Simulation summary

formula, space group, case, method, energy gap Eg from HSE06 with a mixing parameter of 35% [eV]
cubic Rb2InAsCl6, No. 225, share: 35, HSE06 with 35% exact exchange, 0.34